r²SCAN gives CoFe2 (space group No. 139) a rigidity modulus of 105 GPa and a tensile modulus of 268 GPa.

r²SCAN gives Ru2TaTi (space group No. 225) a weighted surface energy of the Wulff shape of 2.31 J/m², a flatness of the Wulff construction of 1, an elongation of the Wulff shape of 1, a sphericity of the Wulff shape of 0.93 and an energy of formation of a 5 nm nanocrystal of -0.329 eV per atom.